Simulation summary

With r2SCAN meta-GGA, we obtain for Zn substituting for Co in tetragonal CsCo2Se2 (space group No. 139) (25% Zn) (remark: doubtful) a change in volume per atom of 2.602 %. With r2SCAN meta-GGA, we obtain for P substituting for O in antifluorite lithium oxide (1 in 16) (remark: doubtful) a change in volume per atom of 6.514 %. With r2SCAN meta-GGA, we obtain for Al substituting for Zn (site 2 of 5) in orthorhombic Y2AuZn7 (space group No. 21) (1 in 21) a change in volume per atom of 0.034 %. Calculations on Fe substituting for Ru in tetragonal Mg2RuPt9 (space group No. 123) (1 in 4) with r2SCAN meta-GGA (remark: doubtful: the cells may be in different spin or electronic states, so their differences needn't come from the stated change) yield a change in volume per atom of 0.003 %. With r2SCAN meta-GGA, we obtain for Cl substituting for S in orthorhombic CuAlSSe (space group No. 24) (1 in 8) a change in volume per atom of 1.992 %.